Simulation summary

| Compound | Space group | Method | Remark | Result |
|---|---|---|---|---|
| NbTa6 | R-3 | DFT (r2SCAN) | metallic, and in good metals electrons carry most of the heat | bulk over shear modulus 3.20; longitudinal sound speed 4.26 km/s; transverse sound speed 2.00 km/s; mean sound speed 2.25 km/s; Debye temperature 256 K; minimum lattice thermal conductivity 0.67 W/(m K) |
| ZrBa4N4 | P-1 | r2SCAN shifted to the HSE06 gap | - | refractive index at 589 nm (at 15° from b) 2.73; refractive index at 589 nm (at 37° from c) 2.83; refractive index at 589 nm (at 43° from a) 3.05 |
| BiCdSb | C2/m | r2SCAN+rVV10 | - | mean Bader charge (Cd) 0.16 e; mean Bader charge (Bi) 0.11 e; mean Bader charge (Sb) -0.27 e |
| In5AuSr | P4/mmm | DFT (r2SCAN) | - | mean Bader basin volume (Sr) 18.9 Å³; mean Bader basin volume (Au) 26.6 Å³; mean Bader basin volume (In) 27.4 Å³ |
| Au3K2FrSb2 | R-3m | r2SCAN+rVV10 | - | nearest neighbours (Au–Sb) 2.67 Å; nearest neighbours (K–K) 3.46 Å; nearest neighbours (Fr–Sb) 4.03 Å |
| Ca4Ag3Au | Pmm2 | DFT (r2SCAN) | - | shear modulus 16.5 GPa; Young's modulus 43.8 GPa; Poisson ratio 0.33; density 5.37 g/cm³; hydrostatic bulk modulus 41.1 GPa; universal anisotropy index 0.57 |
| PaLa2NaS6 | R3 | r2SCAN+rVV10 | - | volume 27.1 Å³/atom |
| ordered Ba0.75Sr0.25O | Cmmm | DFT (r2SCAN) | - | bulk modulus 79 GPa |